DFT results

Crystal & Case & Method & Remark & Isotropic ³¹P hyperfine coupling constant [MHz] & b(³¹P) (A∥ = a + 2b) [MHz] \\
\hline
GaP & Si at the Ga position adjacent to a H interstitial, charge +1, spin 1/2, about C3v symmetry, nucleus: P with 1 H at 1.62 Å and 3 Ga at 2.34 Å, with the most spin & DFT-HSE06 & this charge is never the stable one; the isotropic part lacks core polarization & 317 & 160 \\